compound; space group; case; theory; frequency below which heat is carried (50%) [cm-1]; frequency below which heat is carried (90%) [cm-1]
Ru7IrO16; Immm; at 300 K; r2SCAN; 89; 205
Pr2Te4O11; C2/c, No. 15; at T = 300 K; r2SCAN; 38; 138
BaTm2ZnO5; Pnma; at 600 K; r2SCAN; 51; 172
PdNiS4; C2/c, No. 15; at T = 300 K; r2SCAN+rVV10; 49; 141
YAgCr2O8; I-4m2; at 300 K; r2SCAN; 54; 150
ZnMg3Se4; P-43m, No. 215; at T = 300 K; r2SCAN+rVV10; 47; 99
ScAsS3; Pnma; at 600 K; r2SCAN+rVV10; 64; 157
barium tetragermanate (BaGe4O9); P321, No. 150; at T = 300 K; r2SCAN; 59; 280
Sc2Ba2O5; P4/mmm, No. 123; at T = 300 K; r2SCAN; 87; 361
ZrP2Se6; R3, No. 146; at T = 600 K; r2SCAN+rVV10; 31; 82
CuAgBa4O6; Cmcm, No. 63; at T = 600 K; r2SCAN; 43; 139
Mg2HfO4; Fd-3m; at 600 K; r2SCAN; 68; 251
PaOBr3; C2/m; at 300 K; r2SCAN+rVV10; 78; 491
GaOF; P41212, No. 92; at T = 600 K; r2SCAN; 74; 221
nickel cobalt cyclotetraphosphate (NiCoP4O12); C2/c, No. 15; at T = 600 K; r2SCAN+U; 75; 505
MgTiIr2; Fm-3m; at 300 K; r2SCAN; 79; 133
MgZn2WN4; I-42m; at 600 K; r2SCAN; 68; 116
TiP2Se6; R3; at 300 K; r2SCAN+rVV10; 36; 87
rucklidgeite (Bi2PbTe4); R-3m, No. 166; at T = 300 K; r2SCAN+rVV10; 25; 80
pabstite (SnBaSi3O9); -; at T = 300 K; r2SCAN; 52; 262
Ba3OTe2; Pnma, No. 62; at T = 600 K; r2SCAN+rVV10; 31; 97
spinel Al2HgS4; -; at T = 300 K; r2SCAN; 53; 226
Nd2TeS2; P-3m1, No. 164; at T = 300 K; r2SCAN+rVV10; 52; 100
AlSiTe3; P-31m, No. 162; at T = 300 K; r2SCAN+rVV10; 45; 79
PtFeSbO6; P-31c, No. 163; at T = 600 K; r2SCAN+U; 84; 245
GeTe; Pnma; at 300 K; r2SCAN+rVV10; 42; 79
holmium orthophosphate (HoPO4); I41/amd, No. 141; at T = 300 K; r2SCAN; 72; 159
In2Rb2As2O; C2/m, No. 12; at T = 300 K; r2SCAN+rVV10; 40; 103
In4Se3S; P63mc, No. 186; at T = 600 K; r2SCAN+rVV10; 43; 78
Fe4NiCuO8; C2/m, No. 12; at T = 600 K; r2SCAN+U; 71; 189
NaNd2OsO6; P21/c; at 600 K; r2SCAN; 48; 154
monoclinic germanium phosphide; -; at T = 600 K; r2SCAN+rVV10; 71; 140